First-principles data

[Boltzmann equation in r²SCAN] beta-CaB4O7: share of the lattice thermal conductivity that is tunnelling between modes at 300 K by the Boltzmann equation in r2SCAN = 5.68 %, ratio of the best direction's lattice thermal conductivity to the worst's at 300 K by the Boltzmann equation in r2SCAN = 1.76, lattice thermal conductivity in its worst direction at 300 K by the Boltzmann equation in r2SCAN = 5.94 W/(m K), mean width of the phonons, as a share of their frequency, at 300 K by the Boltzmann equation in r2SCAN = 1.04 %, mean lattice thermal conductivity in r2SCAN at 300 K = 8.88 W/(m K)
[Boltzmann equation in r²SCAN] MnWO4 (P2/c): share of the lattice thermal conductivity that is tunnelling between modes at 300 K by the Boltzmann equation in r2SCAN = 5.38 %, mean width of the phonons, as a share of their frequency, at 300 K by the Boltzmann equation in r2SCAN = 1.93 %
[Boltzmann equation in r²SCAN] HfNF (P2_1/c): share of the lattice thermal conductivity that is tunnelling between modes at 300 K by the Boltzmann equation in r2SCAN = 7.24 %, ratio of the best direction's lattice thermal conductivity to the worst's at 300 K by the Boltzmann equation in r2SCAN = 2.31, lattice thermal conductivity in its worst direction at 300 K by the Boltzmann equation in r2SCAN = 3.55 W/(m K), mean width of the phonons, as a share of their frequency, at 300 K by the Boltzmann equation in r2SCAN = 2.54 %, mean lattice thermal conductivity at 300 K by the Boltzmann equation in r2SCAN = 6.09 W/(m K), mean lattice thermal conductivity in r2SCAN at 300 K in grains of 20 nm = 3.92 W/(m K)
[Boltzmann equation in r²SCAN] ilmenite-type ZnSnO3 (R-3): share of the lattice thermal conductivity that is tunnelling between modes at 300 K by the Boltzmann equation in r2SCAN = 4.72 %, ratio of the lattice thermal conductivity in r2SCAN with dispersion forces at 300 K in the best direction to that in the worst = 1.28, lattice thermal conductivity in r2SCAN with dispersion forces at 300 K in the worst direction = 5.94 W/(m K), mean width of the phonons, as a share of their frequency, in r2SCAN with dispersion forces at 300 K = 2.28 %, mean lattice thermal conductivity in r2SCAN (with dispersion forces for layers and chains) at 300 K = 7.06 W/(m K)
[Boltzmann equation in r²SCAN] CaCo2O4 (Pnma): share of the lattice thermal conductivity that is tunnelling between modes at 300 K by the Boltzmann equation in r2SCAN = 1.51 %, ratio of the best direction's lattice thermal conductivity to the worst's at 300 K by the Boltzmann equation in r2SCAN = 2.71, lattice thermal conductivity in its worst direction at 300 K by the Boltzmann equation in r2SCAN = 18.25 W/(m K), mean width of the phonons, as a share of their frequency, at 300 K by the Boltzmann equation in r2SCAN = 0.56 %, mean lattice thermal conductivity at 300 K by the Boltzmann equation in r2SCAN = 28.99 W/(m K)
[Boltzmann equation in r²SCAN] T2-MgAl2C2 (P-3m1): share of the lattice thermal conductivity that is tunnelling between modes at 300 K by the Boltzmann equation in r2SCAN = 2.13 %, ratio of the best direction's lattice thermal conductivity to the worst's at 300 K by the Boltzmann equation in r2SCAN = 1.53, lattice thermal conductivity in its worst direction at 300 K by the Boltzmann equation in r2SCAN = 14.36 W/(m K), mean width of the phonons, as a share of their frequency, at 300 K by the Boltzmann equation in r2SCAN = 1.46 %, mean lattice thermal conductivity at 300 K by the Boltzmann equation in r2SCAN = 19.42 W/(m K), mean lattice thermal conductivity in r2SCAN at 300 K in grains of 20 nm = 8.56 W/(m K)
[Boltzmann equation in r²SCAN+rVV10] Sr2CdAs2 (Cmc2_1): share of the lattice thermal conductivity that is tunnelling between modes at 300 K by the Boltzmann equation in r2SCAN = 7.00 %, ratio of the best direction's lattice thermal conductivity to the worst's at 300 K by the Boltzmann equation in r2SCAN = 1.82, lattice thermal conductivity in its worst direction at 300 K by the Boltzmann equation in r2SCAN = 1.46 W/(m K), mean width of the phonons, as a share of their frequency, at 300 K by the Boltzmann equation in r2SCAN = 1.80 %, mean lattice thermal conductivity in r2SCAN with dispersion forces at 300 K = 1.99 W/(m K)
[Boltzmann equation in r²SCAN+rVV10] kesterite Cu2ZnGeTe4: share of the lattice thermal conductivity that is tunnelling between modes at 300 K by the Boltzmann equation in r2SCAN = 0.88 %, mean width of the phonons, as a share of their frequency, at 300 K by the Boltzmann equation in r2SCAN = 1.10 %